Computed values

NiCo₄VS₈ [R3m, no. 160] | r2SCAN shifted to the HSE06 gap | RI (long-wavelength limit): 4.78 | ε_∞: 22.9 | optical constant n at 589 nm: 3.90 | long-wavelength birefringence: 0.162 | refractive-index anisotropy at 589 nm: 0.975 | energy at which direct absorption first reaches 1 per micrometre: 0.73 eV
LiFe(CO3)(SO4) [P21] | r2SCAN+U shifted to the HSE06 gap | RI (long-wavelength limit): 1.60 | ε_∞: 2.55 | optical constant n at 589 nm: 1.63 | long-wavelength birefringence: 0.131 | refractive-index anisotropy at 589 nm: 0.152 | Abbe value: 21
Ba6Pd5O15 [C2] | r2SCAN shifted to the HSE06 gap | RI (long-wavelength limit): 2.30 | ε_∞: 5.30 | optical constant n at 589 nm: 2.43 | long-wavelength birefringence: 0.246 | refractive-index anisotropy at 589 nm: 0.302 | Abbe value: 12
SrGa2P2 [P63/mmc] | r2SCAN shifted to the HSE06 gap | RI (long-wavelength limit): 3.19 | ε_∞: 10.2 | optical constant n at 589 nm: 3.70 | long-wavelength birefringence: 0.134 | refractive-index anisotropy at 589 nm: 0.284 | energy at which direct absorption first reaches 1 per micrometre: 1.44 eV
Sr2YWO6 [C2/m] | r2SCAN+U shifted to the HSE06 gap | RI (long-wavelength limit): 2.11 | ε_∞: 4.45 | optical constant n at 589 nm: 2.19 | long-wavelength birefringence: 0.035 | refractive-index anisotropy at 589 nm: 0.068 | energy at which direct absorption first reaches 1 per micrometre: 2.78 eV
La₂GeS₅ [P2₁/c, no. 14] | r2SCAN shifted to the HSE06 gap | RI (long-wavelength limit): 2.51 | ε_∞: 6.30 | optical constant n at 589 nm: 2.66 | long-wavelength birefringence: 0.102 | refractive-index anisotropy at 589 nm: 0.125 | Abbe value: 13
C₆H₇BrO₄ [P1̄, no. 2] | r2SCAN+rVV10 shifted to the HSE06 gap | RI (long-wavelength limit): 1.64 | ε_∞: 2.70 | optical constant n at 589 nm: 1.66 | long-wavelength birefringence: 0.068 | refractive-index anisotropy at 589 nm: 0.071 | Abbe value: 52
K2MnSi3O8 [P1] | r2SCAN+U shifted to the HSE06 gap | RI (long-wavelength limit): 1.56 | ε_∞: 2.44 | optical constant n at 589 nm: 1.58 | long-wavelength birefringence: 0.012 | refractive-index anisotropy at 589 nm: 0.013 | Abbe value: 62
Sr₅Ti₂N₆ [P1̄, no. 2] | r2SCAN shifted to the HSE06 gap | RI (long-wavelength limit): 2.38 | ε_∞: 5.67 | optical constant n at 589 nm: 2.54 | long-wavelength birefringence: 0.070 | refractive-index anisotropy at 589 nm: 0.085 | energy at which direct absorption first reaches 1 per micrometre: 2.95 eV
GeV₂I₆ [C2/m, no. 12] | r2SCAN+U+rVV10 shifted to the HSE06 gap | RI (long-wavelength limit): 2.39 | ε_∞: 5.72 | optical constant n at 589 nm: 2.56 | long-wavelength birefringence: 0.101 | refractive-index anisotropy at 589 nm: 0.141 | energy at which direct absorption first reaches 1 per micrometre: 2.84 eV
KMnCrF₆ [P3̄1c, no. 163] | r2SCAN+U shifted to the HSE06 gap | RI (long-wavelength limit): 1.44 | ε_∞: 2.07 | optical constant n at 589 nm: 1.45 | long-wavelength birefringence: 0.025 | refractive-index anisotropy at 589 nm: 0.027 | Abbe value: 65
Rb₂TcF₇ [Pmmn, no. 59] | r2SCAN shifted to the HSE06 gap | RI (long-wavelength limit): 1.53 | ε_∞: 2.33 | optical constant n at 589 nm: 1.54 | long-wavelength birefringence: 0.031 | refractive-index anisotropy at 589 nm: 0.033 | Abbe value: 48